compound & system & method & shortest Si–H bond distance [angstrom] & largest bond distance r(Si–H) [angstrom] & bond length r(C-Si) [angstrom] & bond length r(C-H) [angstrom] \\
\hline
gaseous CH2(SiH3)2⁺ & doublet, cation of: 1,3-disilapropane & ωB97X-D3(BJ) & 1.468 & 1.488 & 1.983 & 1.090 \\